With PBE+D3(BJ), we obtain for rhombohedral Mg2Cd2HgSe5 in R3m, #160 (remark: doubtful: it includes the strain energy of another functional's geometry) a formation energy of -0.7 eV per atom.